With dielectric-dependent r2SCAN hybrid on r2SCAN geometries, we obtain for B_Al at the Al core of the 90° Shockley partial dislocation in AlAs in F4̄3m (Burgers vector 1/6⟨112⟩, line along ⟨110⟩, glide plane (111), core structure: glide set, with the double-period reconstruction, one defect per 16.1 Å of line) (remark: the same calculation in r2SCAN missed its lab check in Si) a segregation energy to the dislocation for charge state 0, sign chosen so that positive means attraction of 0.65 eV.

Calculations on Zn on Al's site next to Zr on Al's site in alpha-Al2O3 in R-3c (charge +1, spin 1/2, about C1 symmetry, nucleus: Al with 6 O at 1.85 to 1.96 Å, 1.93 Å from the atom with the most spin) with DD-PBE0 on HSE06 geometries yield a ²⁷Al quadrupolar coupling constant of 4.34 MHz and an atomic spin population (Voronoi partitioning) of -0.005 electrons.

Calculations on the Ga-S pair (Ga_As–S_As) in zinc-blende GaAs (charge +1, spin 1, about Cs symmetry, nucleus: As with 4 Ga at 2.45 to 2.49 Å, 3.94 Å from the atom with the most spin, mean of 2 alike) with r2SCAN on HSE06 geometries (remark: the ground state is unsure) yield a ⁷⁵As nuclear quadrupole coupling constant of -24.8 MHz and an atomic spin population (Voronoi partitioning) of 0.067 electrons.

With r2SCAN+rVV10 + harmonic transition-state theory on rescaled r2SCAN geometries and vibrations, we obtain for I hopping between interstitial positions in Pd in Fm3̄m (P_HI = P_H₂ = 1 bar, hypothetical dilute solution with compound formation suppressed) (remark: not checked against measurements; run without spin, though r2SCAN would give the crystal moments; the small cell strains the interstitial, raising its energy; the small cell strains the saddle, raising its energy; one saddle of the network is mostly a move of host atoms, with an assumed prefactor) a common logarithm of the permeability coefficient in atoms per metre per second at 100 °C of -46.7, a common logarithm of the permeability coefficient in atoms per metre per second at 400 °C of -17.8 and a common logarithm of the permeability coefficient in atoms per metre per second at 800 °C of -4.4.